Formula & Symmetry & Method & Result \\
\hline
La3 O8 Pu1 Rb4 & R-3m, no. 166 & r2SCAN+U & computed fundamental gap including spin–orbit effects 1.25 eV \\
La1 O6 Rh1 Sr2 & P21/c, no. 14 & DFT-r2SCAN & DOS(EF) 0.34 per eV per atom \\
Au1 Cd2 La1 Pt1 & I4mm, no. 107 & DFT-r2SCAN & DOS(EF) 0.52 per eV per atom \\
Ca5 In1 Sn4 & P4/mmm, no. 123 & DFT-r2SCAN & 5s-projected electron count per In site in the occupied bands 1.5; centroid of the occupied In 5s PDOS (EF = 0) -5.11 eV; 5p-projected electron count per In site in the occupied bands 2.8; centroid of the occupied In 5p PDOS (EF = 0) -1.47 eV; 5s-projected electron count per Sn site in the occupied bands 1.7; centroid of the occupied Sn 5s PDOS (EF = 0) -7.15 eV \\
Rb2MgZn3F12 & R-3m & DFT-r2SCAN & cell volume per atom 14.8 A^3/atom \\
AlAsTe & Pca21 & r2SCAN shifted to the HSE06 gap & computed onset energy in excess of the band gap Eg 1.06 eV; energy at which direct absorption first reaches 10 per micrometre 2.16 eV; α at 589 nm (direct transitions only) 6.2 per μm; ideal solar conversion efficiency of a 0.5 micron thick PV cell without phonon-assisted absorption 8.3 % \\
Au8AlGe2 & Immm & DFT-r2SCAN & Au 5d partial density of states at the Fermi level per eV per Au atom 0.091; Al 3p partial density of states at the Fermi level per eV per Al atom 0.35; Ge 4s partial density of states at the Fermi level per eV per Ge atom 0.12; Ge 4p partial density of states at the Fermi level per eV per Ge atom 0.37 \\
Fe1 Hf2 Si1 & Cmcm, no. 63 & DFT-r2SCAN & nearest-neighbour Fe–Si distance 2.44 angstrom; nearest-neighbour Hf–Fe distance 2.66 angstrom; nearest-neighbour Hf–Si distance 2.77 angstrom \\
gamma-magnesium hydride & - & DFT-r2SCAN & a-axis hole mass mh,a 0.92 m₀; hole eff. mass (b direction) 1.0 m₀; hole effective mass along the c axis 2.1 m₀ \\
Bi2 P1 Pd6 & Fm-3m, no. 225 & DFT-r2SCAN & G 18.9 GPa; tensile modulus 54.2 GPa; Poisson's ratio 0.43; density ρ 11.3 g cm⁻³; hydrostatic bulk modulus 134 GPa; universal anisotropy index A^U 0.36 \\
C15H15O2RuS & P-1, no. 2 & r2SCAN+rVV10 & effective mass of holes at 11° to the c-axis 2.2 m₀; m* of holes at 12° from the normal to (100) 4.6 m₀ \\
La4CTe & C2/c & DFT-r2SCAN & enthalpy of formation -0.66 eV atom⁻¹ \\
Ti3CoAl3Si2 & P-62m & DFT-r2SCAN & mean combined spin moment of each Co atom and the polarization it induces 2.39 μ_B \\
TaNbNiP & P21/m & DFT-r2SCAN & average Bader charge of Ta 1.17 e; average Bader charge of Nb 1.12 e; average Bader charge of Ni -0.93 e; average Bader charge of P -1.36 e \\
Fr2 I6 Pa1 & Fm-3m, no. 225 & r2SCAN+rVV10 & Pa spin moment magnitude (with SOC) 0.95 μ_B \\
Al1 Te4 Zn2 & P-42m, no. 111 & r2SCAN+rVV10 & computed bandgap 0.00 eV \\